Hf$_3$NiRh$_2$ in P4/mmm by MACE-MPA-0 (machine-learned potential) → shear modulus (Hill average) 37.28 GPa, Young's modulus (Hill average) 103.6 GPa, elastic constant C11 191.9 GPa, elastic constant C12 140.3 GPa, elastic constant C13 137.6 GPa, elastic constant C33 191.8 GPa
RhRu$_6$Pt in P$\bar{6}$m2, lattice parameters set to RhCo$_6$Pt values by PET-OMat-S (machine-learned potential) → shear modulus (Hill average) 266.0 GPa, Young's modulus (Hill average) 699.7 GPa, elastic constant C11 1012 GPa, elastic constant C12 446.3 GPa, elastic constant C13 409.9 GPa, elastic constant C33 1128 GPa
Ti5PbSi2 in I4/mcm by SevenNet-0 (machine-learned potential) → shear modulus (Hill average) 38.26 GPa, Young's modulus (Hill average) 101.4 GPa, elastic constant C11 181.0 GPa, elastic constant C12 63.14 GPa, elastic constant C13 75.02 GPa, elastic constant C33 107.8 GPa
Hg$_5$MgSe$_5$Te in Pmm2 by PET-OMAD-S (machine-learned potential) → shear modulus (Hill average) 12.07 GPa, Young's modulus (Hill average) 33.36 GPa, Poisson's ratio (Hill average) 0.381, longitudinal speed of sound in a polycrystal 2.937 km/s, transverse speed of sound in a polycrystal 1.287 km/s, elastic Debye temperature 140.1 K
Ce2PdPt5Al4 in Cmmm by PET-OMat-S (machine-learned potential) → shear modulus (Hill average) 67.48 GPa, Young's modulus (Hill average) 172.8 GPa, Poisson's ratio (Hill average) 0.281, longitudinal speed of sound in a polycrystal 4.452 km/s, transverse speed of sound in a polycrystal 2.458 km/s, elastic Debye temperature 309.9 K
HfCr$_3$Al$_2$C$_2$ in P3m1 by PET-OMat-S (machine-learned potential) → shear modulus (Hill average) 103.0 GPa, Young's modulus (Hill average) 249.2 GPa, elastic constant C11 260.9 GPa, elastic constant C12 54.59 GPa, elastic constant C13 96.34 GPa, elastic constant C33 275.1 GPa
ScMnPb in P4/nmm by SevenNet-l3i5 (machine-learned potential) → shear modulus (Hill average) 14.74 GPa, Young's modulus (Hill average) 41.05 GPa, elastic constant C11 78.26 GPa, elastic constant C12 71.57 GPa, elastic constant C13 49.09 GPa, elastic constant C33 80.70 GPa
Ag$_4$MnNiGe$_2$S$_8$ in Amm2 by PET-OMat-S (machine-learned potential) → shear modulus (Hill average) 18.03 GPa, Young's modulus (Hill average) 48.95 GPa, Poisson's ratio (Hill average) 0.358, longitudinal speed of sound in a polycrystal 4.233 km/s, transverse speed of sound in a polycrystal 1.992 km/s, elastic Debye temperature 239.6 K
YSc$_2$InN$_4$ in Cm by PET-OMat-S (machine-learned potential) → shear modulus (Hill average) 102.2 GPa, Young's modulus (Hill average) 254.4 GPa, Poisson's ratio (Hill average) 0.245, longitudinal speed of sound in a polycrystal 7.286 km/s, transverse speed of sound in a polycrystal 4.232 km/s, elastic Debye temperature 598.8 K
Mn$_2$Ti$_3$GaS$_8$ in R$\bar{3}$m, lattice parameters set to Mn$_2$Cr$_3$GaS$_8$ values by MACE-MPA-0 (machine-learned potential) → shear modulus (Hill average) 31.72 GPa, Young's modulus (Hill average) 84.90 GPa, elastic constant C11 126.1 GPa, elastic constant C12 58.26 GPa, elastic constant C13 68.41 GPa, elastic constant C33 150.7 GPa
W2Ge3 in C2/m by PET-OMAD-S (machine-learned potential) → shear modulus (Hill average) 66.42 GPa, Young's modulus (Hill average) 174.3 GPa, Poisson's ratio (Hill average) 0.312, longitudinal speed of sound in a polycrystal 4.567 km/s, transverse speed of sound in a polycrystal 2.388 km/s, elastic Debye temperature 311.2 K
VCrNi$_{12}$In$_2$ in I4/mmm by PET-OMat-S (machine-learned potential) → shear modulus (Hill average) 81.86 GPa, Young's modulus (Hill average) 212.7 GPa, elastic constant C11 315.8 GPa, elastic constant C12 78.36 GPa, elastic constant C13 137.6 GPa, elastic constant C33 246.9 GPa
Nb6WFe in Amm2 by PET-OMat-S (machine-learned potential) → shear modulus (Hill average) 37.83 GPa, Young's modulus (Hill average) 106.2 GPa, Poisson's ratio (Hill average) 0.404, longitudinal speed of sound in a polycrystal 4.919 km/s, transverse speed of sound in a polycrystal 1.976 km/s, elastic Debye temperature 258.7 K
ScCoBC in Pmc2$_1$ by MACE-MPA-0 (machine-learned potential) → shear modulus (Hill average) 86.97 GPa, Young's modulus (Hill average) 220.1 GPa, energy relative to the Pmm2 order -61.83 meV/atom, Poisson's ratio (Hill average) 0.265, longitudinal speed of sound in a polycrystal 7.511 km/s, transverse speed of sound in a polycrystal 4.247 km/s
MnCoZn$_2$ in I4/mmm, external pressure of 3 GPa by SevenNet-l3i5 (machine-learned potential) (remark: doubtful: it relaxed to a cell whose proportions differ from the given one's by over 8%) → shear modulus (Hill average) 50.48 GPa, Young's modulus (Hill average) 137.1 GPa, elastic constant C11 210.5 GPa, elastic constant C12 134.5 GPa, elastic constant C13 145.6 GPa, elastic constant C33 176.9 GPa
NaIn$_3$As$_2$Se$_2$ in P$\bar{4}$m2 by DFT-PBEsol → shear modulus (Hill average) 12.23 GPa, Young's modulus (Hill average) 33.28 GPa, elastic constant C11 74.33 GPa, elastic constant C12 16.52 GPa, elastic constant C13 30.34 GPa
PbSn2HgSe4 in Cmmm by PET-MAD-S 1.6 (machine-learned potential) → shear modulus (Hill average) 19.85 GPa, Young's modulus (Hill average) 52.89 GPa, Poisson's ratio (Hill average) 0.333, longitudinal speed of sound in a polycrystal 3.264 km/s, transverse speed of sound in a polycrystal 1.635 km/s, elastic Debye temperature 182.3 K
Cs2AgSnBr5Cl in I4mm by PET-OMAD-S (machine-learned potential) → shear modulus (Hill average) 11.30 GPa, Young's modulus (Hill average) 29.87 GPa, elastic constant C11 40.66 GPa, elastic constant C12 24.46 GPa, elastic constant C13 18.42 GPa, elastic constant C33 46.98 GPa
Li$_2$MgSnTe$_4$ in I$\bar{4}$ by PET-OMat-S (machine-learned potential) → shear modulus (Hill average) 9.11 GPa, Young's modulus (Hill average) 24.06 GPa, elastic constant C11 28.46 GPa, elastic constant C12 17.40 GPa, elastic constant C13 19.28 GPa, elastic constant C33 33.85 GPa
Cd$_2$SeTe in P$\bar{4}$m2 by DFT (LDA) → shear modulus (Hill average) 15.53 GPa, Young's modulus (Hill average) 42.24 GPa, energy relative to the Pmn21 structure 4.58 meV/atom, Poisson's ratio (Hill average) 0.360, longitudinal speed of sound in a polycrystal 3.474 km/s
monoclinic Cu4PbSiS4Se2 in Cm by PET-MAD-S 1.6 (machine-learned potential) → shear modulus (Hill average) 20.65 GPa, Young's modulus (Hill average) 55.92 GPa, Poisson's ratio (Hill average) 0.354, longitudinal speed of sound in a polycrystal 4.165 km/s, transverse speed of sound in a polycrystal 1.978 km/s, elastic Debye temperature 242.7 K
LuVAsO in Pmma by DFT-PBEsol → shear modulus (Hill average) 20.04 GPa, Young's modulus (Hill average) 56.40 GPa, largest spin moment on one atom 1.732 μB, Poisson's ratio (Hill average) 0.407, longitudinal speed of sound in a polycrystal 4.095 km/s, transverse speed of sound in a polycrystal 1.619 km/s
Mg$_2$Cd$_3$S$_5$ in I$\bar{4}$m2, lattice parameters set to Mg$_2$Cd$_3$Se$_5$ values by DFT-PBEsol → shear modulus (Hill average) 19.76 GPa, Young's modulus (Hill average) 48.87 GPa, elastic constant C11 62.10 GPa, elastic constant C12 9.19 GPa, elastic constant C13 22.28 GPa
Zr$_2$TaNi$_4$Si$_4$ in Imm2 by MACE-MPA-0 (machine-learned potential) → shear modulus (Hill average) 109.7 GPa, Young's modulus (Hill average) 272.7 GPa, Poisson's ratio (Hill average) 0.244, longitudinal speed of sound in a polycrystal 6.482 km/s, transverse speed of sound in a polycrystal 3.774 km/s, elastic Debye temperature 518.0 K
MoCo$_2$Pt in P4/mmm by SevenNet-0 (machine-learned potential) → shear modulus (Hill average) 60.48 GPa, Young's modulus (Hill average) 167.1 GPa, elastic constant C11 301.2 GPa, elastic constant C12 221.1 GPa, elastic constant C13 191.5 GPa, elastic constant C33 305.2 GPa
ZnAl$_3$AsSe$_4$ in P1 by PET-MAD-S 1.6+D3(BJ) (machine-learned potential) → shear modulus (Hill average) 30.18 GPa, Young's modulus (Hill average) 74.46 GPa, Poisson's ratio (Hill average) 0.234, longitudinal speed of sound in a polycrystal 4.538 km/s, transverse speed of sound in a polycrystal 2.676 km/s, elastic Debye temperature 308.1 K
CsCl-type ScRu by PET-OMat-S (machine-learned potential) → shear modulus (Hill average) 44.41 GPa, Young's modulus (Hill average) 120.2 GPa, elastic constant C11 214.1 GPa, elastic constant C12 98.25 GPa, elastic constant C44 37.14 GPa, Poisson's ratio (Hill average) 0.354; vs measured: Young's modulus = 155 GPa (B2)
Pb$_2$CdSnSe$_4$ in R3m by PET-MAD-S 1.6 (machine-learned potential) → shear modulus (Hill average) 19.21 GPa, Young's modulus (Hill average) 51.30 GPa, elastic constant C11 73.01 GPa, elastic constant C12 41.94 GPa, elastic constant C13 40.08 GPa, elastic constant C33 75.69 GPa
zinc-blende CdSe in F-43m by rev-vdW-DF2 → shear modulus (Hill average) 13.74 GPa, Young's modulus (Hill average) 37.66 GPa, energy relative to the NiAs type structure -110.2 meV/atom, Poisson's ratio (Hill average) 0.370, longitudinal speed of sound in a polycrystal 3.494 km/s; vs measured: CdSe (F-43m): Young's modulus = 53 GPa (film, on GaSb (211)B substrate, nanoindentation); CdSe (P63mc): shear modulus = 15.3 GPa, Poisson's ratio = 0.37, longitudinal speed of sound = 3.86 km/s (300 K)
FeCo$_8$ in I4/mmm by EAM (force field) → shear modulus (Hill average) 55.78 GPa, Young's modulus (Hill average) 150.8 GPa, elastic constant C11 281.9 GPa, elastic constant C12 76.00 GPa, elastic constant C13 153.0 GPa, elastic constant C33 202.6 GPa
ST12 C by DFT-PBEsol → shear modulus (Hill average) 500.9 GPa, Young's modulus (Hill average) 1074 GPa, elastic constant C11 1206 GPa, elastic constant C12 52.24 GPa, elastic constant C13 90.53 GPa; vs measured: C (diamond, Fd-3m): shear modulus = 533 GPa (polycrystal, 298 K), Young's modulus = 1200 GPa (298 K)
LiNbS$_3$ in R$\bar{3}$ by MACE-MPA-0 (machine-learned potential) → shear modulus (Hill average) 17.45 GPa, Young's modulus (Hill average) 44.00 GPa, elastic constant C11 62.40 GPa, elastic constant C12 19.26 GPa, elastic constant C13 15.50 GPa, elastic constant C33 52.17 GPa